gaseous COBr, name: bromooxocarbon; ωB97M-V//ωB97X-D3(BJ); adiabatic IE: 8.33 eV
GaN (P63mc) at a doping level of 2.7×10²¹ cm⁻³ (6.25% substitution of Ga by Zn), neutral dopants arranged periodically, fixed undoped r2SCAN cell, without spin-orbit interaction; HSE06 on r2SCAN geometries (remark: not checked against measurements; its carriers are neither clearly free nor bound; the valence band edge is ill-defined); shift due to doping of the lowest-energy minority-spin level arising from the splitting of the valence band maximum (VBM): -0.195 eV; spectral weight of the lowest sublevel of the split VB edge for minority spin: 41 %; change in energy with doping of the next-to-lowest level split from the top of the valence band, for minority spin: 0.696 eV; spectral weight of the next-to-lowest minority-spin level formed by the splitting of the top of the valence band: 55 %
gas-phase ion-pair formation e⁻ + Te(tBu)F → Te(tBu)⁺ + F⁻ + e⁻; r2SCAN-D4//ωB97X-D3(BJ) (remark: not checked against measurements); 0 K thermochemical threshold energy: 8.20 eV
a-Si3N4 surface bearing 4.3 NH2 groups and 4.3 NH groups per nm², reaction N-H* + HfCp(NMe2)3 → N-Hf(C5H5)(NMe2)2* + HNMe2 (HfCp(NMe2)3 = (cyclopentadienyl)tris(dimethylamido)hafnium) at a full inhibitor layer of butylamine (bound by BuNH2 → C4H11N*; 1.7 per nm²), less one molecule per cell,, supercell area 1.16 nm², p_gas = 10 Pa; transition-state theory on rev-vdW-DF2//r2SCAN+rVV10 (remark: not checked against measurements; a spectator ligand has slipped on or left its metal; its edge-sharing tetrahedra may be unusually reactive; one patch of a glass that a learned potential made; the slab has a lower form; with estimated vibrations); log10(r_net / s⁻¹) per site at 150 °C, competing reactions neglected: -5.1; log10(r_net / s⁻¹) per site at 250 °C, competing reactions neglected: -5.1; log10(r_net / s⁻¹) per site at 350 °C, competing reactions neglected: -5.0
H2O2-induced oxidation in water of the Si–Ge linkage in a SiH(GeH3)(SiH3)–GeH3 cluster representing SiGe, stepwise oxidation mechanism, 3 additional explicit waters, etchant concentration 1 mol/L; ωB97M-V/C-PCM//B3LYP-D4 (remark: this method missed its lab check); Gibbs energy change ΔG for forming the prereaction complex from the separated reactants at 25 °C: 41.8 kJ mol⁻¹; G(adduct intermediate) − G(separated reactants) at 25 °C: 111.3 kJ mol⁻¹; Gibbs energy of the second transition state relative to the separated reactants (Ge-O forms, Si-Ge breaks, O-O breaks and 2 H transfers, 25 °C): 148.5 kJ/mol; Gibbs free energy of the product complex relative to the separated reactants at 25 °C: -371.0 kJ mol⁻¹
Sn-substituted perovskite CaTiO3 (2 Sn on Ti sites per 8 formula units), single quasirandom configuration, fully relaxed at zero pressure; HSE06 on r2SCAN+rVV10 geometries (remark: not checked against measurements); formation energy relative to 0.75 perovskite CaTiO3 + 0.25 perovskite CaSnO3: 33.1 meV per formula unit
the gas-phase reaction Mg(SiH3)Cl → MgCl + SiH3; a collision-limit estimate on ωB97M(2)//PBE0-D3(BJ) (remark: not checked against measurements); upper limit of log10 k∞ (k∞ in s⁻¹) at 200 °C: -8.9; upper limit of log10 k∞ (k∞ in s⁻¹) at 300 °C: -4.3; upper limit of log10 k∞ (k∞ in s⁻¹) at 400 °C: -1.1
dissociation step *CHC → *CH + *C on the (110) facet of W; rev-vdW-DF2 (remark: not checked against measurements); energy change of the surface reaction, each species adsorbed on its own: -0.09 eV
Pca2₁ HfO2 with 3.12% Te on the cation sites, zero stress, single Hf31TeO64 SQS, single domain, axis 1 ∥ long axis, axis 3 ∥ P (fluorite reference); r2SCAN+rVV10 (remark: not checked against measurements); elastic modulus C11: 402 GPa; elastic modulus C22: 407 GPa; elastic modulus C33: 397 GPa; elastic modulus C23: 132 GPa; elastic modulus C13: 119 GPa; elastic modulus C12: 158 GPa
underdense amorphous InGaZnO4 of density 4.75 g/cm³, Zn atom (bonded to 4 O; 3.67 Å from the defect) at an O vacancy (charge 0; the missing O was bonded to 1 In, 2 Ga and 1 Zn; nearest metals Ga at 1.6 Å, In at 2.1 Å, Ga at 2.2 Å, Zn at 2.5 Å and Ga at 2.9 Å); r²SCAN (remark: not checked against measurements; a learned potential made the glass; with the core hole its sign may differ); initial-state Zn 1s core-level shift (CLS) from the mean Zn binding energy in the defect-free film: -0.38 eV; ΔEB(Zn 1s, initial state) with respect to the same site in the defect-free cell: -0.20 eV
the reaction RhH(PF3)4(g) + AlH(CH3)2(g) → RhAl(s) + 4 PF3(g) + 2 CH4(g); optB88-vdW//rev-vdW-DF2 (remark: this method missed its lab check, putting depositions too far uphill); ΔE_elec of reaction: -1.92 eV; ΔrG at 200 °C, pi = 1 bar for every gas: -4.51 eV; ΔrG at 300 °C, pi = 1 bar for every gas: -5.03 eV; ΔrG at 400 °C, pi = 1 bar for every gas: -5.53 eV
Ge-Si bond breaking by F⁻(aq) in SiGe modeled as a Ge(SiH3)F2-SiH3 cluster, 3 additional explicit water molecules, 1 M etchant, associative mechanism; PBE0-D3(BJ)/SMD//B3LYP-D4 (remark: this method missed its lab check; in ωB97M-V/SMD it lies below a neighboring minimum, so is no barrier from that side); ΔG(TS4) vs. separated reactants (H transfer, 25 °C): 126.5 kJ mol⁻¹
cubic boron arsenide, Ta substituting for B (Ta_{B}), chemical potentials referenced to the elemental phases; HSE (remark: a hybrid suits this metal reservoir poorly; not checked against measurements); formation energy with the Fermi level at midgap: 5.12 eV; most stable charge state with the Fermi level at midgap: 0.00 e; defect formation energy at the valence band maximum (q = +2): 4.20 eV; defect formation energy at the valence band maximum (q = +1): 4.38 eV; defect formation energy at the valence band maximum (q = 0): 5.12 eV; defect formation energy at the valence band maximum (q = -1): 6.38 eV
amorphous-phase Ga2O3, O atom (bonded to 3 Ga; 3.93 Å from the defect) at interstitial H (charge -1; as H on metal; nearest metals Ga at 1.7 Å, Ga at 1.8 Å, Ga at 2.6 Å, Ga at 3.2 Å and Ga at 3.4 Å); r²SCAN (remark: not checked against measurements; a learned potential made the glass; usually not the lowest form at this charge; without the cell's charged background, about 0.2 eV higher per unit of positive charge; with the core hole its sign may differ); initial-state O 1s core-level shift (CLS) from the mean O binding energy in the defect-free film: -0.55 eV; ΔEB(O 1s, initial state) with respect to the same site in the defect-free cell: -0.18 eV
gaseous InCl(OtBu), name: (tert-butoxo)chloroindium; ωB97X-D3(BJ); zero-point vibrational energy: 3.443 eV
nickel monoaluminide in Pm-3m, Zr substituting for Ni (Zr_{Ni}); PBEsol on r2SCAN geometries (remark: not checked against measurements); dissolution energy of Zr with elemental bulk Zr and Ni as reference states: 2.92 eV
T-phase (P42/nmc) ZrO2 (001) film with 6 layers of metal ions and vacuum on both sides, 2 adsorbed NH3 per face per 26 Å² surface unit cell, indices based on a 3.6 × 3.6 × 5.2 Å unit cell; r2SCAN+rVV10 (remark: not checked against measurements; it may have no barrier to the lower form; sensitive to the arrangement of H; only metastable; the k-mesh can miss a band edge); ionization energy averaged over both surfaces: 4.46 eV
the aqueous conversion of [Si(C2H3O2)(OH)4]⁻ (trigonal bipyramidal, singlet, ligand bound by 1 carboxyl O) to [SiO(C2H3O2)(OH)2]⁻ (tetrahedral, singlet, ligand bound by 1 carboxyl O), balanced by liquid water; ligand, in any protonation state: acetate; PBE0-D3(BJ)/SMD//B3LYP-D4 with no outer waters (remark: not checked against measurements); ΔG°(25 °C): 13.6 kJ mol⁻¹
Al(Me-amd) adsorbed on Ru(10-15), Me-amd: N,N'-dimethylacetamidinate; rev-vdW-DF2; net adsorbate charge (Bader partitioning of the electron density): 0.68 e; work-function difference between the surface with and without the adsorbate, one adsorbate per 1.35 nm²: -0.93 eV; highest harmonic vibrational frequency of the adsorbate: 3040 cm⁻¹
displacement of H2O from [Ru(H2O)6]³⁺ by C5H5N to form [Ru(C5H5N)(H2O)5]³⁺ in aqueous solution, ligand, in any protonation state: pyridine; PBE0-D3(BJ)/SMD//B3LYP-D4 with 12 explicit outer waters (remark: the same calculation in ωB97M-V/SMD missed its lab check; the method's mean absolute error on like measurements is 2.2 log units); log10 of the stability constant at 25 °C: 9.0
adsorbed H2 on Mo(321) with preadsorbed SiCl at 5.4 per nm², lateral cell area: 1.11 nm²; rev-vdW-DF2 (remark: an adsorbed state may be short-lived; it may split as it lands; the layer is metastable); d(H_ads–Mo_surf), shortest: 1.95 Å; length of the H–H bond in the adsorbed state: 0.83 Å
the reaction RuCl(CO)2* → RuCl(CO)* + CO* on Al-terminated RuAl(100); optB88-vdW//rev-vdW-DF2 (remark: this method puts whole depositions too far uphill); energy change of the surface reaction, each species adsorbed on its own: 1.17 eV
bond-breaking step that turns adsorbed COH into adsorbed CO plus hydrogen adatom on N/Ti-terminated TiN(100); harmonic transition-state theory on RPBE//rev-vdW-DF2; log10(kf/s⁻¹) at 200 °C: 3.8; log10(kf/s⁻¹) at 300 °C: 5.3; log10(kf/s⁻¹) at 400 °C: 6.3; log10 kb (s⁻¹ per site, unit coverages) at 300 °C: -6.2
rutile SnO2 in P42/mnm, B on Sn's site, charge -1, B relaxed off the site, like an interstitial beside a vacancy, no free-carrier scattering, averaged over directions; HSE06 (partly with r2SCAN force constants) + T-matrix and Boltzmann transport (remark: the same calculation in r2SCAN missed its lab check on dopants that give free carriers; the defect's scattering is probably a little low); phonon thermal conductivity at 300 K and a defect density of 1 × 10¹⁷ cm⁻³: 47.7 W/m-K; lattice thermal conductivity at 300 K for a defect concentration of 1 × 10¹⁸ cm⁻³: 47.2 W/m-K; kL (300 K, defect conc. 1e19 cm⁻³): 43.3 W/m-K; kph (300 K, defect conc. 1e20 cm⁻³): 27.5 W/m-K; κph (T = 300 K, n_def = 1 × 10²¹ cm⁻³): 10.8 W/m-K